(1 1 0)-oriented zinc blende GeSi surface [No. 216], 7.9 Å film, hydrogen-capped
functional: DFT (r2SCAN)
electron affinity χ: 3.22 eV